{"formula": "cubic Ti(111) surface", "sg": "Fm-3m, No. 225", "case": "4.7 Å thin film", "xc": "DFT (PBEsol)", "work function [eV]": 4.4, "experimental value": "Ti (hcp, P63/mmc): work function 4.33 eV"}
{"formula": "SrPd2BiP", "sg": "I4mm", "case": "(110) surface, 4.4 Å film", "xc": "r²SCAN+rVV10", "work function [eV]": 3.8}